Q: What does r2SCAN give for ZnIrY (Cmcm)?
A: The E_f is -0.74 eV/atom.

Q: What does PBEsol give for TiTa2C3 (I4/mmm)?
A: The E_f is -0.80 eV/atom.